{"formula": "Fe₂OSe", "sg": "Cmmm, orthorhombic", "case": "under biaxial strain of +2% in the (001) plane, other dimensions fixed", "xc": "optB86b-vdW+U", "magnetization M [μ_B/atom]": 0.0}